compound  case  functional  remark  Gibbs energy of reaction at 25 °C [kJ/mol]
conversion of HF + SiF3(CH(SiH3)2) to SiF4 + SiH3(CH2SiH3) in water  in pure water, 1 M undissociated molecules, continuum solvation only  LC-ωPBE-D3(BJ)/SMD//B3LYP-D4  checked against only a few measurements; the continuum hydrates HF too weakly  -84.6
aqueous reaction H2O + Y(OH)2(OY(OH)2(H2O))(H2O) → Y(OH)3(H2O) + Y(OH)3(H2O)  in pure water, 1 M undissociated molecules, continuum solvation only  ωB97M-V/C-PCM//B3LYP-D4  checked against only a few measurements  52.4